gamma-PbGe<sub>4</sub>O<sub>9</sub>, +2.4% uniaxial strain along [100]
functional: DFT (r2SCAN)
remark: doubtful
electron band mass: 2.13 m_e

MnTiF<sub>6</sub> (P-1)
functional: DFT (PBEsol)
remark: doubtful
electron band mass: 2.97 m_e